Computed values

* boron phosphide in R3m, O_P, 1 in 25: r²SCAN+rVV10 substitution energy -0.03 eV
* InGa5N6 in R3, Si_Ga (site 3 of 3), 1 in 10: MACE-MPA-0 (machine-learned potential) substitution energy -1.13 eV